Simulation summary

[r²SCAN on HSE06 geometries] antiferrodistortive strontium titanate, strontium-site vacancy, charge -1, spin 1/2, about C1 symmetry, nucleus: Sr with 12 O at 2.62 to 2.87 Å, 2.72 Å from the atom with the most spin (remark: this charge is never the stable one; some of the distortion may be the host's own): ⁸⁷Sr quadrupole coupling e²Qq/h = 5.31 MHz, spin-up minus spin-down electron count in the atom's Voronoi cell = -0.004 electrons